DFT results

Compound; Symmetry; System; Theory; Computed direct band gap [eV]
Ge2SeTe (11-20); R3m, #160; 4.1 Å thick; LDA; 1.088